Simulation summary

## ordered Hf₀.₅Zr₀.₅O₂ (Pc), complex formed by a strontium dopant on a hafnium site and a scandium dopant on a hafnium site, polar orthorhombic phase, Hf and Zr in alternate (001) planes, charge 0, spin 1/2, about C1 symmetry, nucleus: Zr with 7 O at 2.02 to 2.32 Å, 2.12 Å from the atom with the most spin
r²SCAN on HSE06 geometries results
remark: a lower, rearranged state exists
quadrupole interaction constant eQV_zz/h for zirconium-91: -22.6 MHz
Voronoi spin population of the atom: -0.011 electrons

## monoclinic ZrO2 (P21/c), Ni on Zr's site, charge +1, spin 1/2, about C1 symmetry, nucleus: Zr with 7 O at 2.04 to 2.26 Å, 4.23 Å from the atom with the most spin
HSE06 results
remark: not checked against measurements; a lower, rearranged state exists
quadrupole interaction constant eQV_zz/h for zirconium-91: -30.2 MHz
asymmetry of the EFG tensor: 0.59